## TiMoS₂SeTe in Pm, no. 6
vdW-DF results
remark: doubtful: it includes the strain energy of another functional's geometry
energy of mixing from Mo2S2SeTe and Ti2S2SeTe in the Pm structure: 39.95 meV/atom

## Ti3MoS4Se2Te2 in Cm
vdW-DF results
remark: doubtful: it includes the strain energy of another functional's geometry
energy of mixing from Mo2S2SeTe and Ti2S2SeTe in the Pm structure: 32.57 meV/atom